First-principles data

Compound; Space group; System; Functional; Remark; Result
tetragonal LaGa6; P4/mmm; -; HSE06 hybrid DFT; -; computed Eg 0.00 eV
tetragonal Al2CS; P-4m2; -; PET-OMat-S (machine-learned potential); without LO-TO splitting; maximum zone-center phonon frequency (no LO-TO splitting) 695 cm^-1
triclinic Li2CaMgBr4Cl2; P1; -; DFT (PBEsol); -; static dielectric constant κ 8.8
orthorhombic SnGe5C2; Cmm2; -; r2SCAN meta-GGA; -; D(E) averaged from about 0.2 eV below to about 0.2 eV above EF 0.116 states/eV per atom
monoclinic PbCd2Se2S; Cm; -; HSE06 hybrid DFT; -; computed Eg 2.35 eV
cubic FeNbF6; Fm-3m; (001) biaxial strain, ε = -1%; r2SCAN meta-GGA; doubtful: the run may have ended in a false, metastable or unconverged electronic or spin state; minimum optical phonon frequency ω_min at the Γ point (imaginary modes negative) -97.81 cm^-1
HfFe5; F-43m; at 5 GPa; r2SCAN meta-GGA; without LO-TO splitting; maximum zone-center phonon frequency (no LO-TO splitting) 430 cm^-1
triclinic Li2Cd2BrCl5; P1; -; HSE06 hybrid DFT; without LO-TO splitting; maximum zone-center phonon frequency (no LO-TO splitting) 263 cm^-1